Relaxed structures from a DFT study of an O vacancy near the interface of HfSiO4 on Si(001)

They can include metastable forms and reference structures, such as a clean host or a free molecule. Learned potentials proposed many of the starting structures, and made any amorphous part.

A periodic cell (H8Hf38O175Si246, charge +1, net moment 1 μB), relaxed in HSE06:
467
Lattice="10.8885 10.8885 0 -10.8885 10.8885 0 -1.2979 0.0441 32.6726" pbc="T T T"
O 1.232 3.924 0.085
O 3.691 6.756 0.067
O 1.208 14.817 0.1
O 3.603 17.705 0.094
O -1.602 12.302 0.175
O 9.256 12.306 0.16
Si 5.649 10.213 0.446
Si 4.833 16.66 0.448
Si 0.27 5.205 0.46
Si -5.254 10.255 0.459
Si 0.264 16.105 0.493
Si 4.866 5.708 0.61
Si -3.455 8.66 0.641
Si 8.119 13.384 0.634
Si 2.619 7.868 0.707
Si 7.447 8.628 0.656
Si -0.517 11.214 0.746
Si 10.35 11.223 0.718
Si -2.719 13.377 0.705
Si 2.56 18.814 0.733
Si 2.296 2.873 0.777
Si 2.289 13.769 0.774
Si -1.547 4.174 1.735
Si -4.429 6.873 1.799
Si -4.376 12.117 1.787
Si 6.496 12.115 1.757
Si -1.515 15.057 1.795
Si 6.5 6.867 1.873
Si -7.03 9.524 1.864
Si 3.873 9.494 1.853
Si -1.699 9.56 1.914
Si 9.195 9.562 1.912
Si 3.858 15.036 1.915
Si 3.829 4.106 2.004
Si 1.139 6.708 2.049
Si 1.05 1.4 2.06
Si 1.066 12.292 2.078
Si 1.123 17.615 2.077
Si -2.987 5.486 3.091
Si -2.963 16.356 3.146
Si -0.304 8.159 3.22
Si -8.406 10.874 3.245
Si 2.496 10.859 3.236
Si -5.663 13.543 3.197
Si 5.208 13.561 3.151
Si -0.316 19.056 3.242
Si -0.301 2.841 3.298
Si -5.751 8.146 3.291
Si 5.137 8.147 3.318
Si -3.02 10.905 3.311
Si 7.859 10.913 3.291
Si -0.272 13.721 3.338
Si 2.496 5.427 3.433
Si 2.525 16.313 3.399
Si -4.306 14.96 4.531
Si 6.579 14.965 4.494
Si -1.677 6.808 4.563
Si -4.379 9.522 4.636
Si 1.099 9.511 4.573
Si 6.517 9.534 4.642
Si -7.069 12.253 4.6
Si -1.649 12.305 4.626
Si 3.828 12.259 4.577
Si 9.232 12.31 4.608
Si -1.67 17.704 4.597
Si 1.095 20.407 4.582
Si 1.075 4.087 4.712
Si 3.834 6.819 4.724
Si 1.112 14.989 4.712
Si 3.838 17.712 4.708
Si -0.256 10.906 5.925
Si 10.624 10.915 5.923
Si 5.235 16.306 5.943
Si -0.311 5.484 5.976
Si -3.005 8.158 5.966
Si 2.432 8.193 6.003
Si 7.88 8.165 5.982
Si -5.731 10.898 5.981
Si 5.158 10.911 5.976
Si -8.431 13.588 5.994
Si -2.993 13.647 5.982
Si 2.471 13.585 5.991
Si 7.887 13.655 5.96
Si -5.657 16.306 5.962
Si -0.289 16.372 5.984
Si 2.436 19.08 5.998
Si -1.645 4.109 7.342
Si -4.341 6.79 7.343
Si 1.06 6.83 7.328
Si -1.623 9.542 7.282
Si 3.799 9.558 7.35
Si -9.805 12.237 7.341
Si 1.091 12.236 7.337
Si -4.361 12.271 7.313
Si 6.53 12.28 7.307
Si -7.057 14.973 7.309
Si -1.633 14.999 7.346
Si 3.843 14.974 7.302
Si 1.07 17.723 7.334
Si -1.623 20.439 7.288
Si -7.091 9.551 7.354
Si -4.345 17.683 7.355
Si 2.451 5.46 8.642
Si -2.992 10.894 8.642
Si 7.895 10.902 8.643
Si 2.46 16.346 8.64
Si -0.276 2.734 8.685
Si -2.989 5.453 8.726
Si -5.721 8.167 8.688
Si -0.284 8.197 8.674
Si 5.162 8.173 8.692
Si -8.448 10.9 8.723
Si 2.442 10.901 8.723
Si -5.707 13.629 8.677
Si -0.269 13.619 8.686
Si 5.185 13.632 8.676
Si -2.985 16.341 8.727
Si -0.281 19.089 8.675
Si -1.664 1.369 10.023
Si 1.113 4.106 10.016
Si -7.103 6.809 10.036
Si -1.627 6.846 10.045
Si 3.779 6.813 10.037
Si -4.337 9.54 10.026
Si 6.55 9.545 10.027
Si -7.058 12.283 10.033
Si -1.662 12.253 10.02
Si 3.832 12.285 10.032
Si 1.118 14.995 10.014
Si -1.625 17.737 10.046
Si -4.369 4.089 10.067
Si -9.816 9.524 10.06
Si 1.072 9.523 10.057
Si -4.369 14.976 10.065
Si -3.029 2.698 11.415
Si -5.74 5.466 11.403
Si -0.244 5.482 11.362
Si -8.455 8.161 11.422
Si -2.994 8.185 11.417
Si 2.429 8.163 11.424
Si -11.199 10.893 11.373
Si -5.695 10.917 11.375
Si -0.311 10.891 11.372
Si 5.193 10.92 11.376
Si -3.029 13.582 11.411
Si -8.388 13.666 11.38
Si 2.5 13.665 11.382
Si -5.74 16.357 11.4
Si -0.242 16.37 11.36
Si -2.995 19.076 11.416
Si -9.78 12.267 12.621
Si 1.105 12.267 12.621
Si -1.634 15.001 12.645
Si -1.634 4.115 12.651
Si -7.049 9.552 12.705
Si 3.836 9.556 12.704
Si -4.388 6.828 12.752
Si 1.076 6.8 12.81
Si -1.652 9.557 12.79
Si -4.394 12.238 12.832
Si 6.493 12.242 12.832
Si -7.052 15.008 12.816
Si 3.836 15.006 12.817
Si -4.39 17.72 12.752
Si 1.08 17.688 12.808
Si -1.653 20.446 12.789
Si -0.226 2.756 13.915
Si -0.232 13.642 13.917
Si -3.027 5.403 14.027
Si -8.437 10.93 13.987
Si 2.448 10.932 13.989
Si -3.026 16.29 14.021
Si -5.714 8.24 14.126
Si -0.316 8.171 14.147
Si 5.169 8.246 14.125
Si -0.31 19.062 14.141
Si 2.477 5.475 14.19
Si -3.037 10.859 14.199
Si 7.851 10.863 14.196
Si -5.728 13.632 14.225
Si 5.158 13.632 14.228
Si 2.476 16.36 14.19
Si -1.573 1.448 15.273
Si -1.579 12.336 15.28
Si 1.06 4.041 15.396
Si -1.797 6.827 15.414
Si -9.731 9.562 15.374
Si 1.153 9.564 15.372
Si 1.056 14.928 15.395
Si -1.791 17.716 15.403
Si -7.024 6.868 15.528
Si 3.862 6.876 15.531
Si -7.214 12.272 15.486
Si 3.667 12.277 15.489
Si -4.275 14.965 15.547
Si -4.276 4.074 15.55
Si -4.363 9.484 15.666
Si 6.518 9.498 15.662
Si -0.497 5.304 16.561
Si -11.012 11.083 16.571
Si -0.127 11.081 16.574
Si -0.496 16.194 16.56
Si -5.256 5.872 16.69
Si -5.251 16.769 16.681
Si -2.526 2.971 16.773
Si -8.145 8.526 16.798
Si 2.735 8.533 16.802
Si -5.991 10.783 16.802
Si 4.889 10.795 16.81
Si -2.53 13.863 16.782
Si -3.558 18.443 16.845
Si -3.56 7.543 16.873
Si -8.878 13.332 16.859
Si 2.003 13.334 16.865
O -1.517 4.199 17.218
O -1.52 15.092 17.22
O -9.984 12.157 17.332
O 0.903 12.154 17.332
O -7.043 9.642 17.503
O 3.834 9.652 17.513
H -0.89 10.332 17.602
H -0.891 21.225 17.597
O 0.305 6.186 17.661
O 0.314 17.07 17.658
O -2.69 2.064 18.088
H -5.638 5.507 18.076
O -5.532 11.687 18.095
O 5.338 11.71 18.099
O -2.699 12.968 18.104
H -5.621 16.413 18.073
O -8.805 8.204 18.26
O 2.067 8.217 18.264
O -8.535 13.868 18.346
O 2.341 13.874 18.351
O -3.262 7.547 18.488
O -3.25 18.457 18.457
Hf 0.558 7.189 19.284
Hf 0.588 18.067 19.282
O -7.746 11.538 19.597
O 3.134 11.556 19.613
Si -6.117 11.894 19.58
Si 4.767 11.906 19.592
O -0.971 19.474 19.743
O -0.995 8.58 19.77
O -11.216 11.363 19.818
O -0.358 11.363 19.832
Hf -2.07 1.75 19.942
Hf -7.693 9.423 19.865
Hf 3.17 9.439 19.853
O -1.095 5.907 20.001
Hf -2.083 12.642 19.958
Hf -9.392 12.988 19.95
Hf 1.502 13.011 19.972
O -1.086 16.799 19.99
O -0.131 3.274 20.138
O -6.737 7.743 20.072
O 4.121 7.76 20.089
O -0.14 14.164 20.141
O -5.825 13.358 20.17
O 5.07 13.355 20.212
O -6.603 15.966 20.206
O 4.323 15.954 20.247
O 1.908 6.286 20.318
O -9.621 9.243 20.298
O 1.247 9.257 20.302
O -3.413 11.312 20.319
O 7.48 11.315 20.293
O 1.94 17.166 20.316
Hf -2.64 18.228 20.314
O -2.573 3.66 20.439
Hf -2.665 7.311 20.357
Si -0.254 9.868 20.495
O -5.708 10.555 20.47
O 5.179 10.56 20.463
O -2.579 14.562 20.465
Si -0.228 20.754 20.48
Si -1.184 4.409 20.708
Si 3.477 6.396 20.717
Si -1.182 15.307 20.709
Si 3.509 17.28 20.726
Si -6.68 14.528 20.938
Si 4.228 14.525 20.993
O -8.205 14.06 21.062
O 2.69 14.077 21.081
O 7.579 9.019 21.244
O -3.312 9.007 21.271
Si -4.292 10.376 21.441
Si 6.602 10.393 21.423
O -3.85 17.153 21.591
O -3.852 6.25 21.663
O -9.51 11.845 21.872
O 1.35 11.86 21.885
O -7.74 9.755 22.043
O 3.139 9.782 22.041
O -0.622 20.805 22.039
O -1.568 1.667 22.1
O -0.638 9.924 22.059
O -1.594 12.563 22.12
O -0.944 4.752 22.282
O -7.273 6.604 22.304
O 3.595 6.589 22.297
O -1.614 7.38 22.348
O -0.921 15.655 22.278
O -1.616 18.276 22.324
O -5.998 14.785 22.42
O 4.888 14.777 22.488
O -5.169 9.255 22.607
O 5.722 9.269 22.588
O 6.903 11.475 22.646
Si -8.243 11.176 22.696
Si 2.623 11.196 22.705
O -4.004 11.454 22.671
O -7.056 12.214 22.907
O 3.782 12.254 22.938
Si -2.909 12.565 23.127
Si 8.008 12.573 23.113
Si -1.249 6.049 23.209
Hf -3.552 8.026 23.203
Hf -4.347 15.967 23.194
Si -1.244 16.954 23.197
Hf -3.558 18.919 23.157
Hf -4.342 5.052 23.313
Hf -6.766 8.206 23.336
Hf 4.105 8.221 23.29
Hf -11.089 11.293 23.292
Hf -0.225 11.303 23.309
O -3.636 13.99 23.341
O -3.541 3.135 23.351
O 5.725 6.973 23.832
O -5.158 6.984 23.901
O 2.055 8.007 24.012
O -2.669 16.791 23.999
O -2.652 5.915 24.051
O -8.807 7.993 24.051
O -9.06 10.908 24.084
O 1.799 10.902 24.087
Hf -6.271 13.563 24.099
O 0.025 6.185 24.171
Hf 4.519 13.603 24.185
O 0.006 17.117 24.182
O 8.888 11.887 24.341
O -2.022 11.918 24.369
O 7.831 9.123 24.652
O -3.055 9.16 24.679
Si 1.315 6.836 24.862
Si 1.309 17.721 24.898
O -0.255 20.927 24.938
O -0.283 10.062 24.974
O 5.67 12.265 24.992
O 3.933 9.224 25.142
O -5.187 12.274 25.059
O -5.252 15.322 25.065
O -5.297 4.403 25.151
O 2.416 5.679 25.199
O -6.935 9.252 25.18
O -7.844 14.02 25.233
O 2.377 16.548 25.241
O 2.975 14.014 25.344
Hf -9.168 9.451 25.719
Hf 1.687 9.454 25.711
Hf 8.838 10.315 25.778
Hf -2.074 10.364 25.824
Si 2.499 4.358 26.11
O 0.935 7.686 26.183
Si 2.491 15.277 26.232
O 0.933 18.593 26.206
Si 5.885 12.024 26.548
Si -5.007 12.07 26.627
Si -6.388 9.339 26.705
Si 4.487 9.328 26.66
O 1.083 4.225 26.895
O 7.388 11.52 26.906
O -1.123 1.162 26.967
O 5.652 8.269 27.046
O 4.96 10.813 27.022
O -3.484 11.635 26.989
O -1.099 12.078 27.018
O 1.052 15.141 26.984
Hf -5.063 15.385 27.021
O -5.261 8.244 27.096
O -5.877 10.816 27.085
Hf -5.201 4.455 27.189
O -9.744 10.634 27.213
O 1.144 10.615 27.233
O 5.66 13.415 27.3
O -5.288 13.494 27.333
O -7.297 15.457 27.367
O -1.918 20.071 27.408
O 3.144 9.114 27.515
O -7.752 9.162 27.537
O -1.959 9.236 27.452
O 3.572 15.504 27.452
O -3.289 4.778 27.712
O -3.196 15.589 27.664
Si -10.748 11.642 27.829
Si 0.171 11.651 27.867
O -9.837 12.893 28.398
O 1.11 12.879 28.44
O -5.664 16.986 28.415
Si 5.787 7.637 28.549
O -5.73 6.171 28.63
Si -5.127 7.683 28.635
Hf 0.528 4.082 28.727
Hf 8.34 11.945 28.67
Hf -2.516 12.031 28.744
O -1.366 3.229 28.828
Hf 0.588 14.961 28.826
Si -2.456 8.937 28.949
Si -2.434 19.762 28.895
Si -2.279 4.621 28.954
O -0.941 5.615 29.034
O -3.548 7.729 29.027
O -1.353 14.084 28.955
Si -2.254 15.487 28.98
O -3.531 18.549 28.955
O 3.515 11.69 29.098
O -7.4 11.759 29.072
O -0.932 16.482 29.071
O -11.539 11.177 29.198
O -0.618 11.196 29.241
Hf 3.591 5.025 29.337
O 7.784 10.229 29.462
O -3.071 10.31 29.535
O 1.624 5.73 29.582
O 4.811 8.38 29.578
O -6.029 8.571 29.614
Si -8.643 12.589 29.563
Si 2.3 12.559 29.609
O 5.252 14.715 29.554
Hf 3.336 9.728 29.674
Hf -7.565 9.799 29.694
Hf 3.674 15.93 29.713
O 1.597 16.585 29.675
O 7.163 12.962 29.791
O -3.825 13.057 29.757
O -8.528 14.23 29.788
O -1.118 19.378 29.831
O -1.124 8.516 29.855
O -9.295 8.802 29.937
O 1.586 8.778 29.898
O 2.411 14.177 29.9
O -5.794 14.85 29.887
O -3.172 4.557 30.309
O -3.232 15.514 30.279
Si -4.341 3.404 30.431
Hf 0.143 7.019 30.381
Hf 0.153 17.891 30.425
Si -4.376 14.357 30.511
O -9.369 11.591 30.613
O 1.568 11.55 30.654
Hf -10.726 10.095 30.751
Hf 0.189 10.096 30.774
O 3.869 10.189 31.564
O -7.055 10.296 31.586
O 3.97 16.271 31.599
O -0.923 6.064 31.715
O -0.954 16.965 31.749
H -4.316 8.306 31.948
H 6.574 8.236 31.971
O 0.469 8.365 32.041
O 6.136 14.082 31.969
O -1.014 10.732 32.124
O -11.94 10.76 32.081
O -4.678 14.133 32.064
O 0.405 19.297 32.063
H 1.684 13.113 32.348
H -9.149 13.134 32.36

A periodic cell (H8Hf38O175Si246), relaxed in HSE06:
467
Lattice="10.8885 10.8885 0 -10.8885 10.8885 0 -1.2979 0.0441 32.6726" pbc="T T T"
O 1.188 3.917 0.082
Si 4.824 5.683 0.092
O 1.199 14.814 0.095
O 3.597 17.702 0.095
O -1.631 12.305 0.185
O 9.245 12.307 0.153
Si 4.828 16.657 0.444
Si 0.251 5.208 0.48
Si -5.25 10.244 0.469
Si 5.646 10.238 0.455
Si 0.252 16.1 0.484
Si 7.423 8.621 0.633
Si -3.454 8.65 0.644
Si 8.107 13.381 0.634
Si 2.578 7.884 0.68
Si -0.522 11.228 0.72
Si 10.343 11.225 0.707
Si -2.75 13.376 0.707
Si 2.554 18.81 0.737
Si 2.282 2.881 0.763
Si 2.28 13.763 0.762
Si -1.562 4.17 1.739
Si 6.381 6.79 1.674
Si 3.891 4.181 1.812
Si -4.435 6.867 1.8
Si 3.864 9.483 1.833
Si -4.392 12.114 1.793
Si 6.495 12.116 1.77
Si -1.539 15.062 1.779
Si -7.038 9.521 1.865
Si -1.687 9.558 1.894
Si 9.179 9.555 1.886
Si 3.851 15.029 1.904
Si 1.039 1.405 2.052
Si 1.142 6.708 2.054
Si 1.058 12.289 2.067
Si 1.111 17.609 2.072
Si -2.997 5.48 3.094
Si -5.705 13.585 3.123
Si -3.031 16.382 3.057
Si 5.145 8.092 3.235
Si -0.306 8.155 3.215
Si 2.488 10.849 3.218
Si -8.42 10.877 3.235
Si 5.2 13.561 3.152
Si -0.333 19.057 3.225
Si -0.309 2.836 3.296
Si -5.758 8.142 3.289
Si -3.018 10.898 3.295
Si 7.861 10.903 3.285
Si -0.287 13.723 3.318
Si 2.549 5.399 3.353
Si 2.517 16.307 3.39
Si -4.325 14.966 4.477
Si 6.569 14.962 4.496
Si -1.713 17.696 4.544
Si -1.681 6.807 4.557
Si -4.379 9.52 4.625
Si 1.093 9.509 4.565
Si 6.502 9.497 4.59
Si 3.817 12.25 4.564
Si -7.076 12.276 4.559
Si -1.655 12.303 4.611
Si 9.227 12.303 4.604
Si 1.083 20.403 4.568
Si 1.104 4.094 4.663
Si 3.835 6.808 4.678
Si 1.099 14.984 4.698
Si 3.829 17.706 4.701
Si -0.294 5.477 5.945
Si -5.738 10.912 5.947
Si -0.262 10.905 5.915
Si 5.156 10.886 5.941
Si 10.619 10.91 5.916
Si -3.012 13.655 5.945
Si -5.662 16.303 5.933
Si 5.226 16.304 5.941
Si -0.318 16.373 5.946
Si 2.452 2.701 5.974
Si -3.01 8.155 5.961
Si 2.436 8.179 5.974
Si 7.868 8.157 5.956
Si 2.461 13.579 5.978
Si 7.882 13.648 5.955
Si 2.425 19.078 5.984
Si -1.637 4.107 7.319
Si -4.347 6.787 7.337
Si 1.063 6.827 7.309
Si -1.627 9.541 7.274
Si 3.795 9.547 7.328
Si -7.095 9.558 7.329
Si -9.806 12.236 7.326
Si 1.084 12.232 7.328
Si -4.368 12.276 7.29
Si 6.521 12.262 7.286
Si -7.059 14.973 7.288
Si -1.647 14.997 7.321
Si 3.833 14.967 7.293
Si -4.352 17.676 7.334
Si 1.05 17.717 7.309
Si -1.634 20.43 7.271
Si 2.45 5.457 8.629
Si -2.999 10.897 8.626
Si 7.889 10.894 8.63
Si 2.445 16.344 8.623
Si -0.278 2.731 8.673
Si -2.985 5.447 8.709
Si -5.729 8.171 8.672
Si -0.283 8.193 8.66
Si 5.159 8.167 8.677
Si -8.451 10.899 8.708
Si 2.441 10.893 8.707
Si -5.712 13.629 8.661
Si -0.28 13.619 8.669
Si 5.18 13.62 8.66
Si -2.992 16.338 8.711
Si -0.289 19.084 8.661
Si -1.668 1.363 10.01
Si -4.369 4.081 10.05
Si 1.111 4.103 10.005
Si -7.112 6.809 10.019
Si -1.628 6.842 10.033
Si 3.777 6.809 10.027
Si -9.82 9.521 10.046
Si -4.342 9.541 10.014
Si 1.071 9.518 10.047
Si 6.546 9.538 10.016
Si -7.061 12.281 10.021
Si -1.668 12.252 10.009
Si 3.828 12.277 10.021
Si 1.109 14.991 10.002
Si -1.631 17.731 10.034
Si -4.373 14.973 10.053
Si -3.031 2.692 11.406
Si -5.742 5.464 11.385
Si -0.246 5.478 11.353
Si -8.46 8.159 11.413
Si -2.997 8.183 11.405
Si 2.428 8.159 11.417
Si -11.201 10.89 11.364
Si -5.699 10.916 11.366
Si -0.313 10.889 11.361
Si 5.189 10.914 11.368
Si -3.033 13.581 11.404
Si -8.391 13.663 11.373
Si 2.496 13.661 11.37
Si -5.742 16.354 11.393
Si -0.247 16.366 11.352
Si -2.998 19.071 11.408
Si -1.636 4.111 12.643
Si -9.783 12.263 12.616
Si 1.105 12.263 12.615
Si -1.637 14.999 12.642
Si -4.391 6.826 12.743
Si -7.052 9.55 12.699
Si 3.836 9.551 12.701
Si -4.391 17.715 12.748
Si 1.075 6.795 12.804
Si -1.655 9.553 12.781
Si -4.398 12.236 12.825
Si 6.491 12.236 12.826
Si -7.054 15.005 12.81
Si 3.835 15.004 12.805
Si 1.076 17.684 12.8
Si -1.655 20.442 12.783
Si -0.229 2.753 13.913
Si -0.231 13.64 13.912
Si -3.029 5.4 14.021
Si -8.438 10.927 13.986
Si 2.449 10.928 13.986
Si -3.027 16.288 14.022
Si -5.715 8.24 14.123
Si -0.316 8.167 14.139
Si 5.172 8.242 14.126
Si -0.314 19.055 14.138
Si 2.476 5.472 14.188
Si -3.042 10.855 14.193
Si 7.847 10.856 14.193
Si -5.73 13.63 14.222
Si 5.157 13.63 14.22
Si 2.476 16.36 14.184
Si -1.579 1.443 15.269
Si -1.58 12.331 15.27
Si 1.059 4.038 15.396
Si -1.798 6.824 15.411
Si -9.732 9.556 15.368
Si 1.155 9.556 15.368
Si 1.06 14.925 15.393
Si -1.794 17.712 15.409
Si -4.276 4.071 15.547
Si -7.025 6.871 15.528
Si 3.862 6.872 15.532
Si -7.215 12.272 15.488
Si 3.671 12.273 15.487
Si -4.275 14.959 15.549
Si -4.366 9.485 15.67
Si 6.521 9.489 15.67
Si -0.496 5.302 16.562
Si -11.017 11.075 16.562
Si -0.13 11.074 16.563
Si -0.494 16.189 16.561
Si -5.256 5.871 16.686
Si -5.254 16.762 16.686
Si -2.526 2.965 16.778
Si -8.148 8.53 16.805
Si 2.737 8.53 16.807
Si -5.993 10.79 16.813
Si 4.893 10.792 16.814
Si -2.525 13.853 16.78
Si -3.557 7.54 16.877
Si -8.882 13.327 16.863
Si 2.004 13.327 16.863
Si -3.555 18.432 16.869
O -1.518 4.196 17.216
O -1.516 15.083 17.216
O -9.986 12.148 17.315
O 0.901 12.147 17.313
O -7.047 9.648 17.511
O 3.838 9.65 17.512
H -0.894 10.33 17.594
H -0.893 21.22 17.593
O 0.304 6.18 17.666
O 0.311 17.064 17.664
O -2.684 2.063 18.096
H -5.641 5.504 18.071
O -5.539 11.699 18.107
O 5.344 11.704 18.106
O -2.686 12.952 18.099
H -5.634 16.398 18.073
O -8.812 8.209 18.265
O 2.072 8.211 18.267
O -8.543 13.856 18.352
O 2.342 13.858 18.352
O -3.252 7.539 18.49
O -3.248 18.433 18.482
Hf 0.577 7.176 19.293
Hf 0.587 18.059 19.291
O -7.738 11.545 19.621
O 3.147 11.548 19.623
Si -6.107 11.898 19.602
Si 4.778 11.9 19.602
O -0.978 8.571 19.773
O -11.213 11.352 19.827
O -0.333 11.351 19.831
O -0.969 19.46 19.763
Hf -7.692 9.428 19.881
Hf 3.188 9.432 19.879
Hf -2.062 1.739 19.953
O -1.082 5.899 20.013
Hf -2.063 12.628 19.956
Hf -9.374 13 19.984
Hf 1.518 13.008 19.99
O -1.078 16.788 20.009
O -6.738 7.746 20.075
O 4.14 7.749 20.084
O -0.12 3.272 20.156
O 5.082 13.349 20.222
O -5.809 13.351 20.218
O -0.121 14.161 20.159
O 1.938 6.27 20.314
O -9.617 9.235 20.317
O 1.264 9.238 20.317
O -3.394 11.3 20.315
O 7.493 11.3 20.306
O -6.563 15.956 20.254
O 4.339 15.953 20.263
O 1.95 17.156 20.311
Hf -2.653 7.305 20.363
Hf -2.644 18.201 20.351
O -2.564 3.652 20.452
Si -0.235 9.857 20.5
O -5.694 10.554 20.478
O 5.192 10.553 20.472
O -2.564 14.545 20.452
Si -0.227 20.744 20.494
Si -1.177 4.403 20.725
Si 3.502 6.391 20.732
Si -1.177 15.294 20.724
Si 3.515 17.278 20.73
Si -6.65 14.525 20.999
Si 4.246 14.522 21.011
O -8.186 14.072 21.087
O 2.705 14.079 21.088
O -3.302 9.002 21.275
O 7.586 9.004 21.263
Si -4.275 10.379 21.449
Si 6.612 10.38 21.44
O -3.836 17.132 21.65
O -3.839 6.244 21.669
O -9.508 11.85 21.887
O 1.373 11.855 21.89
O -1.564 1.664 22.107
O -7.724 9.777 22.055
O 3.157 9.779 22.054
O -0.622 9.918 22.061
O -1.572 12.556 22.111
O -0.618 20.802 22.053
O -0.935 4.748 22.298
O -7.273 6.611 22.306
O 3.604 6.603 22.31
O -0.934 15.643 22.296
O -1.605 18.269 22.342
O -1.602 7.375 22.353
O -5.993 14.783 22.494
O 4.903 14.772 22.505
O -5.155 9.26 22.616
O 5.732 9.262 22.605
Si -8.237 11.192 22.717
Si 2.648 11.198 22.716
O -3.988 11.473 22.665
O 6.911 11.467 22.658
O 3.806 12.258 22.937
O -7.082 12.255 22.957
Si -2.883 12.575 23.126
Si 8.016 12.566 23.124
Si -1.234 6.05 23.222
Hf -3.545 8.018 23.201
Si -1.235 16.947 23.217
Hf -3.547 18.914 23.19
Hf -4.336 5.048 23.334
Hf -6.759 8.211 23.34
Hf 4.122 8.216 23.328
Hf -11.084 11.286 23.31
Hf -0.203 11.297 23.314
Hf -4.33 15.95 23.298
O -3.551 3.117 23.375
O -3.556 14.021 23.359
O -5.154 6.977 23.9
O 5.734 6.979 23.878
O -8.803 8.001 24.043
O 2.078 8.004 24.044
O -2.645 16.809 24.047
O -2.641 5.911 24.059
O -9.061 10.904 24.096
O 1.826 10.906 24.097
O 0.042 6.194 24.179
Hf -6.348 13.608 24.199
Hf 4.554 13.582 24.213
O 0.034 17.1 24.178
O -2 11.909 24.358
O 8.902 11.891 24.351
O 7.843 9.144 24.668
O -3.044 9.153 24.669
Si 1.323 6.841 24.897
Si 1.329 17.722 24.892
O -0.262 10.06 24.966
O 5.634 12.19 25.035
O -0.249 20.926 24.958
O -5.214 12.293 25.056
O -5.271 4.385 25.172
O -6.931 9.237 25.183
O 3.964 9.217 25.179
O -5.272 15.312 25.164
O 2.415 16.562 25.23
O 2.416 5.693 25.265
O 2.991 14.021 25.336
O -7.877 14.048 25.37
Hf -9.159 9.448 25.73
Hf 1.719 9.458 25.734
Hf 8.851 10.332 25.805
Hf -2.054 10.351 25.813
O 0.923 7.71 26.199
Si 2.509 15.288 26.221
O 0.945 18.586 26.203
Si 2.508 4.419 26.253
Si 5.896 11.983 26.592
Si -5.004 12.054 26.616
Si -6.381 9.321 26.71
Si 4.503 9.262 26.709
O 7.441 11.594 26.918
O -1.067 1.187 26.972
O 1.063 4.285 26.983
O -3.481 11.602 26.959
O -1.098 12.082 26.984
O 1.058 15.171 26.954
O 5.577 8.108 27.089
O -5.246 8.234 27.09
O 5.097 10.698 27.105
O -5.879 10.802 27.072
Hf -5.188 4.423 27.223
O -9.693 10.665 27.206
O 1.161 10.653 27.221
Hf -5.187 15.369 27.175
O 5.602 13.382 27.307
O -1.932 9.211 27.428
O -5.277 13.452 27.359
O -1.934 20.075 27.419
O -7.743 9.138 27.541
O 3.124 9.143 27.526
O -7.309 15.536 27.495
O 3.579 15.507 27.451
O -3.271 4.716 27.752
Si -10.69 11.675 27.837
Si 0.173 11.679 27.84
O -3.29 15.634 27.752
O -9.773 12.911 28.432
O 1.099 12.917 28.41
O -5.718 6.165 28.626
Si -5.108 7.674 28.631
Si 5.76 7.648 28.657
Hf -2.511 12.003 28.718
Hf 8.397 11.995 28.686
O -5.716 17.014 28.725
Hf 0.571 4.095 28.821
Hf 0.571 14.992 28.793
O -1.338 3.208 28.905
Si -2.426 8.906 28.926
O -1.359 14.105 28.902
Si -2.437 19.791 28.918
Si -2.257 4.601 29.003
O -3.525 7.703 29.008
O 3.525 11.756 29.049
Si -2.274 15.495 29.003
O -3.542 18.593 29.008
O -0.931 5.601 29.089
O -7.36 11.746 29.1
O -0.952 16.498 29.077
O -11.486 11.189 29.194
O -0.614 11.212 29.209
O -3.053 10.277 29.503
O 7.832 10.28 29.48
O -6.009 8.566 29.608
O 4.858 8.564 29.603
Si -8.594 12.585 29.607
Si 2.296 12.596 29.569
O 5.246 14.722 29.552
Hf 3.642 5.039 29.733
O 1.612 5.708 29.688
Hf -7.555 9.788 29.705
Hf 3.327 9.813 29.698
Hf 3.664 15.945 29.704
O 1.592 16.606 29.653
O -1.092 8.507 29.833
O -3.754 12.986 29.82
O 7.156 12.978 29.776
O -5.726 14.713 29.777
O -1.111 19.393 29.835
O -9.289 8.785 29.942
O -8.495 14.205 29.917
O 2.39 14.206 29.886
O 1.609 8.789 29.962
O -3.178 4.556 30.343
O -3.197 15.457 30.343
Si -4.351 3.406 30.437
Hf 0.15 17.901 30.423
Hf 0.175 7.024 30.457
Si -4.347 14.296 30.516
O 1.585 11.546 30.59
O -9.324 11.55 30.624
Hf -10.714 10.095 30.755
Hf 0.176 10.106 30.752
O -7.04 10.265 31.594
O 3.864 10.29 31.576
O 3.961 16.277 31.592
O -0.953 16.97 31.748
O -0.956 6.09 31.752
H -4.331 8.294 31.947
H 6.573 8.328 31.927
O 6.112 14.07 31.969
O 0.358 8.445 32.082
O -11.937 10.777 32.069
O -1.03 10.816 32.068
O -4.728 14.106 32.06
O 0.401 19.301 32.07
H -9.239 13.092 32.332
H 1.669 13.107 32.33
O 2.239 6.827 32.562
